DFT results

Crystal & Case & Theory & Remark & Result \\
\hline
heavily Ge-doped GaN (P6₃mc) at a doping level of 9.2×10²⁰ cm⁻³ (2.08% of Ga replaced) & neutral dopants in a periodic supercell, undoped r2SCAN lattice parameters, without SOC & r2SCAN meta-GGA & not checked against measurements & zone-folding-corrected Fermi velocity ratio vF(doped)/vF(undoped band) 1; spectral weight retained by the unfolded band at EF 97 %; contribution of germanium orbitals to the band on the Fermi surface (FS) 2.1 %; wavefunction weight of the undoped band on the replaced atom at kF 0.7 % \\
diamond-structure Si (Fd-3m) in which As replaces 1.85% of the atoms (N_As = 9.2×10²⁰ cm⁻³) & neutral dopants in a periodic supercell, undoped r2SCAN lattice parameters, without SOC & HSE06 on r2SCAN geometries & not checked against measurements & zone-folding-corrected Fermi velocity ratio vF(doped)/vF(undoped band) 0.99; spectral weight retained by the unfolded band at EF 96 %; contribution of arsenic orbitals to the band on the Fermi surface (FS) 4.7 %; wavefunction weight of the undoped band on the replaced atom at kF 1.9 % \\
Si (Fd-3m) with Sb on 1.56% of the Si sites (7.7×10²⁰ cm⁻³) & periodic array of neutral dopants, at the undoped r2SCAN lattice, no spin-orbit coupling & HSE06 on r2SCAN geometries & not checked against measurements & zone-folding-corrected Fermi velocity ratio vF(doped)/vF(undoped band) 1.01; spectral weight retained by the unfolded band at EF 91 %; contribution of antimony orbitals to the band on the Fermi surface (FS) 5.8 %; wavefunction weight of the undoped band on the replaced atom at kF 1.6 % \\
GaAs (space group F-43m) doped with 8.1×10²⁰ cm⁻³ Te occupying 3.7% of the As sublattice & neutral dopants in a periodic supercell, undoped r2SCAN lattice parameters, without SOC & TASK on r2SCAN geometries & not checked against measurements & zone-folding-corrected Fermi velocity ratio vF(doped)/vF(undoped band) 1; spectral weight retained by the unfolded band at EF 97 %; contribution of tellurium orbitals to the band on the Fermi surface (FS) 2.8 %; wavefunction weight of the undoped band on the replaced atom at kF 1.4 % \\
β-Ga2O3 (C2/m) with F on 1.67% of the O sites (9.5×10²⁰ cm⁻³) & periodic array of neutral dopants, site beside 3 Ga (1 of them tetrahedral), at the undoped r2SCAN lattice, site symmetry m, no spin-orbit coupling & TASK on r2SCAN geometries & not checked against measurements; another form is close in energy, and other methods may prefer it & zone-folding-corrected Fermi velocity ratio vF(doped)/vF(undoped band) 1; spectral weight retained by the unfolded band at EF 99 %; contribution of fluorine orbitals to the band on the Fermi surface (FS) 0.7 %; wavefunction weight of the undoped band on the replaced atom at kF 0.8 % \\
ZnO (hexagonal, P63mc) with 2.78% Lu occupancy on the Zn site (1.2×10²¹ cm⁻³) & neutral dopants in a periodic supercell, undoped r2SCAN lattice parameters, without SOC & HSE06 on r2SCAN geometries & not checked against measurements & zone-folding-corrected Fermi velocity ratio vF(doped)/vF(undoped band) 1.02; spectral weight retained by the unfolded band at EF 99 %; contribution of lutetium orbitals to the band on the Fermi surface (FS) 1.6 %; wavefunction weight of the undoped band on the replaced atom at kF 1.3 % \\
ZnO (P63mc) with Se on 2.78% of the O sites (1.2×10²¹ cm⁻³) & periodic array of neutral dopants, at the undoped r2SCAN lattice, no spin-orbit coupling & HSE06 on r2SCAN geometries & not checked against measurements & folding-corrected conduction band slope dE/dk relative to the undoped band's, at the energy one electron per dopant would fill up to 1.01; conduction-band unfolding weight at the nominal Fermi energy for one electron per impurity 95 %; Se-projected weight of the conduction band at the EF expected for one electron per dopant 1.9 %; host CB weight on the substitution site before doping (at EF for one electron per dopant) 1.5 % \\
3C-SiC (F-43m) with As on 3.12% of the C sites (1.5×10²¹ cm⁻³) & periodic array of neutral dopants, at the undoped r2SCAN lattice, no spin-orbit coupling & HSE06 on r2SCAN geometries & not checked against measurements & zone-folding-corrected Fermi velocity ratio vF(doped)/vF(undoped band) 1.03; spectral weight retained by the unfolded band at EF 86 %; contribution of arsenic orbitals to the band on the Fermi surface (FS) 3.2 %; wavefunction weight of the undoped band on the replaced atom at kF 0.9 % \\
InAs (space group F-43m) doped with 6.6×10²⁰ cm⁻³ C occupying 3.7% of the As sublattice & neutral dopants in a periodic supercell, lattice constants fixed at the undoped r2SCAN+rVV10 values, without SOC & r2SCAN meta-GGA & not checked against measurements & zone-folding-corrected Fermi velocity ratio vF(doped)/vF(undoped band) 0.97; spectral weight retained by the unfolded band at EF 98 %; contribution of carbon orbitals to the band on the Fermi surface (FS) 2.2 %; wavefunction weight of the undoped band on the replaced atom at kF 2.7 % \\
F-43m InAs with [Mg_In] = 1.1×10²¹ cm⁻³ (6.25% of In sites) & neutral dopants in a periodic supercell, lattice constants fixed at the undoped r2SCAN+rVV10 values, without SOC & r2SCAN meta-GGA & not checked against measurements & zone-folding-corrected Fermi velocity ratio vF(doped)/vF(undoped band) 0.94; spectral weight retained by the unfolded band at EF 97 %; contribution of magnesium orbitals to the band on the Fermi surface (FS) 0.7 %; wavefunction weight of the undoped band on the replaced atom at kF 1.7 % \\
SiGe (space group F-43m) doped with 8.7×10²⁰ cm⁻³ Bi occupying 3.7% of the Ge sublattice & chemically ordered alloy, periodic neutral impurities, r2SCAN lattice of the undoped host, spin-orbit coupling neglected & TASK on r2SCAN geometries & not checked against measurements & zone-folding-corrected Fermi velocity ratio vF(doped)/vF(undoped band) 0.99; spectral weight retained by the unfolded band at EF 90 %; contribution of bismuth orbitals to the band on the Fermi surface (FS) 6.4 %; wavefunction weight of the undoped band on the replaced atom at kF 2.0 % \\
V-doped 2H-MoSe₂ (P63/mmc) with 3.12% of Mo sites substituted (5.0×10²⁰ cm⁻³) & layered bulk, periodic dopants (q = 0), undoped r2SCAN+rVV10 cell, w/o SOC & r2SCAN on r2SCAN+rVV10 geometries & not checked against measurements & zone-folding-corrected Fermi velocity ratio vF(doped)/vF(undoped band) 0.95; spectral weight retained by the unfolded band at EF 74 %; contribution of vanadium orbitals to the band on the Fermi surface (FS) 11 %; wavefunction weight of the undoped band on the replaced atom at kF 2.2 % \\
Ia-3 In₂O₃ containing 1.9×10²¹ Al atoms/cm³ in place of 6.25% of the In atoms & periodic supercell, dopant charge state q = 0, site next to 6 O, undoped r2SCAN cell parameters, site point group -3, SOC not included & r2SCAN meta-GGA & not checked against measurements; another form is close in energy, and other methods may prefer it & folding-corrected conduction band slope dE/dk relative to the undoped band's, at the energy one electron per dopant would fill up to 0.97; conduction-band unfolding weight at the nominal Fermi energy for one electron per impurity 97 %; Al-projected weight of the conduction band at the EF expected for one electron per dopant 0.8 %; host CB weight on the substitution site before doping (at EF for one electron per dopant) 3.5 % \\
Si (Fd-3m) with In on 1.56% of the Si sites (7.7×10²⁰ cm⁻³) & periodic array of neutral dopants, at the undoped r2SCAN lattice, no spin-orbit coupling & LAK on r2SCAN geometries & not checked against measurements; the mass is rough, as the band is strongly mixed & zone-folding-corrected Fermi velocity ratio vF(doped)/vF(undoped band) 0.95 \\
GaAs (space group F-43m) doped with 8.1×10²⁰ cm⁻³ Sn occupying 3.7% of the Ga sublattice & neutral dopants in a periodic supercell, undoped r2SCAN lattice parameters, without SOC & TASK on r2SCAN geometries & not checked against measurements; the mass is rough, as the band is strongly mixed & zone-folding-corrected Fermi velocity ratio vF(doped)/vF(undoped band) 0.94 \\
ZnO (P63mc) with Nb on 2.78% of the Zn sites (1.2×10²¹ cm⁻³) & periodic array of neutral dopants, at the undoped r2SCAN lattice, site symmetry m, no spin-orbit coupling & r2SCAN meta-GGA & not checked against measurements; another form is close in energy, and other methods may prefer it; the mass is rough, as the band is strongly mixed; dopant states pin the Fermi level, so the carrier count is an estimate & folding-corrected conduction band slope dE/dk relative to the undoped band's, at the energy one electron per dopant would fill up to 0.86 \\
SiGe (F-43m) with Ga on 3.7% of the Si sites (8.7×10²⁰ cm⁻³) & ordered alloy, periodic array of neutral dopants, at the undoped r2SCAN lattice, no spin-orbit coupling & HSE06 on r2SCAN geometries & not checked against measurements & zone-folding-corrected Fermi velocity ratio vF(doped)/vF(undoped band) 1.01; spectral weight retained by the unfolded band at EF 91 %; contribution of gallium orbitals to the band on the Fermi surface (FS) 5.5 %; wavefunction weight of the undoped band on the replaced atom at kF 1.5 % \\
In₂O₃:W (Ia-3, [W] = 9.5×10²⁰ cm⁻³, 3.12% of In sites) & periodic supercell, dopant charge state q = 0, site next to 6 O, undoped r2SCAN cell parameters, site point group 2, SOC not included & LAK on r2SCAN geometries & not checked against measurements; another form is close in energy, and other methods may prefer it & zone-folding-corrected Fermi velocity ratio vF(doped)/vF(undoped band) 0.96; spectral weight retained by the unfolded band at EF 96 %; contribution of tungsten orbitals to the band on the Fermi surface (FS) 1.6 %; wavefunction weight of the undoped band on the replaced atom at kF 1.7 % \\
GaN (hexagonal, P63mc) with 2.78% Zn occupancy on the Ga site (1.2×10²¹ cm⁻³) & neutral dopants in a periodic supercell, undoped r2SCAN lattice parameters, without SOC & LAK on r2SCAN geometries & not checked against measurements; the mass is rough, as the band is strongly mixed & zone-folding-corrected Fermi velocity ratio vF(doped)/vF(undoped band) 0.94 \\
Hf-substituted InGaZnO₄ (R3m, 11.1% of the In sublattice, 1.4×10²¹ cm⁻³) & crystalline, separate Ga and Zn layers, periodic dopants (q = 0, site sym. m), undoped r2SCAN cell, w/o SOC & LAK on r2SCAN geometries & not checked against measurements; another form is close in energy, and other methods may prefer it & zone-folding-corrected Fermi velocity ratio vF(doped)/vF(undoped band) 0.97; spectral weight retained by the unfolded band at EF 97 %; contribution of hafnium orbitals to the band on the Fermi surface (FS) 1.3 %; wavefunction weight of the undoped band on the replaced atom at kF 2.9 % \\
3C-SiC (space group F-43m) doped with 3.0×10²¹ cm⁻³ Ge occupying 6.25% of the Si sites & neutral dopants in a periodic supercell, undoped r2SCAN lattice parameters, without SOC & r2SCAN meta-GGA & not checked against measurements & folding-corrected conduction band slope dE/dk relative to the undoped band's, at the energy one electron per dopant would fill up to 0.99; conduction-band unfolding weight at the nominal Fermi energy for one electron per impurity 99 %; Ge-projected weight of the conduction band at the EF expected for one electron per dopant 5.5 %; host CB weight on the substitution site before doping (at EF for one electron per dopant) 4.7 % \\
Mg-substituted InGaZnO₄ (R3m, 25% of the Zn sublattice, 3.1×10²¹ cm⁻³) & crystalline, Ga and Zn in distinct layers, ordered neutral dopants, lattice constants fixed at pristine r2SCAN values, SOC neglected & HSE06 on r2SCAN geometries & not checked against measurements & folding-corrected conduction band slope dE/dk relative to the undoped band's, at the energy one electron per dopant would fill up to 1; conduction-band unfolding weight at the nominal Fermi energy for one electron per impurity 99 %; Mg-projected weight of the conduction band at the EF expected for one electron per dopant 0.5 %; host CB weight on the substitution site before doping (at EF for one electron per dopant) 2.0 % \\
β-Ga₂O₃ (C2/m) with 8.33% B occupancy of the Ga sublattice (N_B = 3.2×10²¹ cm⁻³) & r2SCAN cell dimensions of the dopant-free crystal, periodic neutral dopants on 4-coordinate sites with O ligands, spin-orbit effects excluded & LAK on r2SCAN geometries & not checked against measurements & folding-corrected conduction band slope dE/dk relative to the undoped band's, at the energy one electron per dopant would fill up to 0.97; conduction-band unfolding weight at the nominal Fermi energy for one electron per impurity 88 %; B-projected weight of the conduction band at the EF expected for one electron per dopant 1.0 %; host CB weight on the substitution site before doping (at EF for one electron per dopant) 3.8 % \\
InAs (F-43m) with Cd on 1.56% of the In sites (2.8×10²⁰ cm⁻³) & periodic array of neutral dopants, at the undoped r2SCAN+rVV10 lattice, no spin-orbit coupling & LAK on r2SCAN geometries & not checked against measurements & zone-folding-corrected Fermi velocity ratio vF(doped)/vF(undoped band) 0.97; spectral weight retained by the unfolded band at EF 93 %; contribution of cadmium orbitals to the band on the Fermi surface (FS) 1.8 %; wavefunction weight of the undoped band on the replaced atom at kF 0.4 % \\